Cu8In intermetallic (space group #139), (100) face, slab thickness = 3.9 Å / r2SCAN / DOS near EF (about ±0.2 eV): 0.331 states/eV per atom
trigonal LiNbO3, Pt-for-Li substitution (Pt_Li), 1/14 substitution / PBEsol / substitutional energy: 6.96 eV
BaIr intermetallic (space group #194), Pt-for-Ir substitution (Pt_Ir) (site 1 of 2), 1/16 substitution / BEEF-vdW (remark: doubtful: it includes the strain energy of another functional's geometry) / substitutional energy: -1.09 eV
LaMn12 intermetallic (space group #139), Mo-for-Mn substitution (Mo_Mn) (14-fold site), dopant: Mo, 8.33% / r2SCAN+rVV10 (remark: doubtful: the run may have ended in a false, metastable or unconverged electronic or spin state) / DOS near EF (about ±0.4 eV): 1.086 states/eV per atom / spin polarization P close to the Fermi level: -31.75 % / total magnetic moment per cell: 34.64 μ_B / largest on-site spin moment: 3.587 μ_B